First-principles data

r2SCAN gives the Ge-O pair (Ge on Cu's site and interstitial O) in Cu [Fm-3m] (108-site supercell, 4.02 Å apart, sharing 1 host neighbour, O beside 6 Cu) a d$_{min}$(O-Cu) of 1.96 Å.